Q: What does phonons alone in PBEsol, at 300 K give for K$_2$Sc$_6$Te$_9$ (space group P$\bar{6}$2m)?
A: The 300 K mean free path of conduction electrons is 6.7 nm.

Q: What does phonons alone in PBEsol, at 300 K give for Lu$_7$ScHf$_6$N$_{14}$ (space group R$\bar{3}$)?
A: The 300 K mean free path of conduction electrons is 11.6 nm.